Computed values

| Compound | Case | Functional | Remark | Result |
|---|---|---|---|---|
| aqueous cleavage of the Si-Si bond of SiH2-Si on an edge of a ten-atom cage cut from silicon and capped with H, as on a (100) face (a cluster model of silicon) by acid hydrolysis with H3O⁺ | extra explicit H2O: 3, etchant: 1 mol/L, pathway: direct, no adduct | ωB97M-V/SMD//B3LYP-D4 | this method missed its lab check; the change with temperature is unreliable; probably too high, as the hydronium must stay beside the bond | ΔG‡(80 °C, largest rise from reactants or any earlier minimum) 181.0 kJ mol⁻¹; base-10 logarithm of the per-bond Eyring rate in s⁻¹ at 80 °C and an etchant concentration of 1 mol L⁻¹ -13.9; ΔG‡(160 °C, largest rise from reactants or any earlier minimum) 196.6 kJ mol⁻¹; base-10 logarithm of the per-bond Eyring rate in s⁻¹ at 160 °C and an etchant concentration of 1 mol L⁻¹ -10.8 |
| amorphous gallium zinc oxide with an atomic Ga:Zn ratio of 2:1 | Ga atom (bonded to 4 O; 2.06 Å from the defect) at an O vacancy (charge +2; the missing O was bonded to 3 Ga; nearest metals Ga at 1.9 Å, Ga at 1.9 Å, Ga at 2.1 Å, Ga at 3.2 Å and Zn at 3.5 Å) | r2SCAN | not checked against measurements; a learned potential made the glass; includes a lasting rearrangement of the glass; without the cell's charged background, about 0.2 eV higher per unit of positive charge; with the core hole its sign may differ | initial-state contribution to the Ga 1s binding energy shift from the average over Ga atoms in the defect-free film 0.58 eV; change in the atom's initial-state Ga 1s binding energy on introducing the defect 0.28 eV |